We ran r²SCAN+rVV10 on niobium incorporated on the titanium sublattice (NbTi) (14-fold site) in Ti-Co-Zn compound Ti$_3$Co$_4$Zn (space group R$\bar{3}$m) (on 1 of 12 sublattice sites) and found that its density of states within about 0.4 eV of the Fermi energy is 0.410 states/eV per atom, its spin polarization near the Fermi level is 63.32 %, its total spin moment per cell is 9.047 μ_B and its maximum local spin moment is 1.203 μ_B.
When a sheet of VSnS4 (space group Pmn21) (1 layer) is calculated with HISS (remark: doubtful: this k-mesh is coarse for a metal), the electron affinity is 6.27 eV.